DFT results

## Be3ZnSe4 (space group No. 215), P = 7.5 GPa
DD-RSH-CAM results
calculated direct gap Eg,dir: 3.827 eV

## KCd2InSe4 (space group No. 121), +3% (001) biaxial strain, out-of-plane dimension fixed
DSH results
calculated direct gap Eg,dir: 1.700 eV

## BiSbTe5 (space group No. 8), ε = -3% along [010], all other strain components zero
rVV10 results
calculated direct gap Eg,dir: 0.448 eV

## hafnium titanate (space group No. 13)
DFT-HSE06 results
calculated direct gap Eg,dir: 4.526 eV